Computed values

According to HSE06@PBE, GaInTe2 (space group P3m1) has a calculated direct band gap of 0.848 eV.